Computed values

Compound	Space group	System	Theory	Remark	Result
3C-carborundum	F-43m	defect pair of hydrogen at an interstitial site and substitutional boron on the carbon site, 3C polytype, charge +1, spin 1/2, about C2v symmetry, nucleus: C with 4 Si at 1.87 to 1.89 Å, 3.12 Å from the atom with the most spin, mean of 4 alike	r2SCAN on HSE06 geometries	probably depends on the cell's size; in a test radical the isotropic part was over 25% off the all-electron value	carbon-13 contact hyperfine coupling 3.61 MHz; b(¹³C) (where A∥ = a + 2b) 2.75 MHz
diamond (carbon)	-	substitutional manganese, charge +1, spin 1, about C3v symmetry, nucleus: C with 4 C at 1.53 to 1.55 Å, 3.91 Å from the atom with the most spin, mean of 12 alike	PBEsol on HSE06 geometries	-	carbon-13 contact hyperfine coupling -0.02 MHz; b(¹³C) (where A∥ = a + 2b) -0.18 MHz; spin density integrated over the atom's Voronoi cell -0.001 electrons